Within Stillinger-Weber (force field), monoclinic CdHgZn2Se4 (Cm) (ε_[100] = +1%, uniaxial) (remark: without LO-TO splitting) is found to have a maximum zone-center phonon frequency (no LO-TO splitting) of 313 1/cm. tetragonal AgInGeSe4 (I-4) (ε_[001] = +0.5%, uniaxial) was studied in PBEsol, where its calculated lowest direct bandgap equals 0.766 eV. orthorhombic Pb3CdTe4 (Pmmm) was studied in HSE06, where its atomic volume equals 32.9 Å^3/atom. tetragonal PtLi2In (P4/mmm) was studied in mBEEF, where its ΔEf equals -0.60 eV/atom.